Calculated properties

HSE06-D3(BJ)//r2SCAN+rVV10 gives the reaction O-H* + Ru(tmm)(CO)3 → O-Ru(CO)3(tmm·H)* (Ru(tmm)(CO)3 = tricarbonyl(trimethylenemethane)ruthenium) at a full inhibitor layer of (dimethylamino)trimethylsilane (bound by SiMe3(NMe2) + H* → SiC3H9* + C2H7N; 2.5 per nm²) on alpha-cristobalite SiO2(101) with 4.9 surface hydroxyls per nm² present as single silanols (1.63 nm² of surface per supercell) (remark: not checked against measurements; from a constrained structure, not a true saddle) an E_TS relative to the separated reactants of 1.86 eV, an activation barrier from the adsorbed state of 2.38 eV and a ΔE‡ shift of the TS level by the inhibitor (inhibited − uninhibited, best site on each) of 1.30 eV.
transition-state theory on HSE06-D3(BJ)//r2SCAN+rVV10 gives trimethylgallium adsorbed on a full inhibitor layer of aniline (bound by aniline + OH* → C6H6N* + H2O; 4.2 per nm²) on amorphous HfO2 with 6.7 OH per nm² (1.19 nm² cell, gas at 10 Pa) (remark: not checked against measurements; one patch of a glass that a learned potential made; with estimated vibrations) a log10(equilibrium coverage) of the molecularly adsorbed species at 250 °C, as a fraction of sites and with reactions neglected of -7.2.